An In atom (neighbours O at 2.02, 2.03, 2.08 and 2.12 Å; nearest metal Zn at 3.18 Å; 5.23 Å from the defect) at an O vacancy (charge +1; the missing O was bonded to 2 In and 1 Ga; nearest metals Ga at 1.8 Å, In at 2.0 Å, In at 2.5 Å, Ga at 3.5 Å and In at 3.5 Å) in melt-quenched amorphous InGaZnO$_4$ (quench rate 270 K/ps) was studied in HSE06 on r²SCAN geometries (remark: a learned potential made the glass; this form is never the stable one in HSE06), where its s-orbital spin population in the atom's PAW sphere equals 0.003 electrons, its n$_p$↑ − n$_p$↓ within the atomic PAW sphere equals 0.002 electrons and its on-site d spin population (PAW sphere) equals 0.001 electrons.